Within r²SCAN+rVV10, a single manganese adatom at an A-type step, with its square microfacet, on Mg(0001) (remark: the adatom is metastable, as it's lower once it enters or rearranges the surface) is found to have a nearest-neighbor Mg distance at the step foot of 2.87 Å and an absolute value of the Hirshfeld magnetic moment at the step's foot of 4.77 μB.